formula; case; functional; remark; result
a-InZnO (In:Zn = 1:3); "Zn atom (bonded to 4 O and 1 H; to 4 O without the defect; 1.72 Å from the defect) at interstitial H (charge -1; as H on metal; nearest metals Zn at 1.7 Å, Zn at 1.7 Å, In at 2.6 Å, Zn at 2.8 Å and Zn at 3.0 Å)"; r2SCAN; "such values missed their lab check; a learned potential made the glass; usually not the lowest form at this charge; includes a lasting rearrangement of the glass"; "⁶⁷Zn C_Q -9.7 MHz; asymmetry ηQ of the quadrupole coupling tensor 0.70"
amorphous-phase InGaZnO4; Zn atom (bonded to 4 O at 1.87 to 2.15 Å), defect-free, quenched sample 1; HSE06 on r2SCAN geometries; "such values missed their lab check; a learned potential made the glass"; ⁶⁷Zn C_Q 33.4 MHz
a-InGaZnO (In:Ga:Zn = 1:3:6); "Zn atom (bonded to 4 O; 3.10 Å from the defect) at an O vacancy holding two H (charge +2; as one H on metal and a hydroxyl; the missing O was bonded to 1 Ga and 3 Zn; nearest metals Ga at 1.8 Å, Zn at 2.1 Å, Zn at 2.3 Å, Zn at 2.8 Å and Zn at 3.3 Å)"; LAK on r2SCAN geometries; "such values missed their lab check; a learned potential made the glass; the structure isn't a minimum in HSE06"; ⁶⁷Zn C_Q 33.6 MHz
a-InGaZnO (In:Ga:Zn = 4:2:3); "Zn atom (neighbours O at 1.91, 2.02, 2.14 and 2.22 Å; H at 1.76 Å; nearest metal Zn at 2.72 Å; 1.76 Å from the defect) at interstitial H (charge -1; as H on metal; nearest metals Zn at 1.8 Å, In at 1.9 Å, Zn at 3.0 Å, Zn at 3.1 Å and In at 3.2 Å)"; HSE06 on r2SCAN geometries; "such values missed their lab check; a learned potential made the glass; usually not the lowest form at this charge"; "⁶⁷Zn C_Q -23.7 MHz; asymmetry ηQ of the quadrupole coupling tensor 0.64"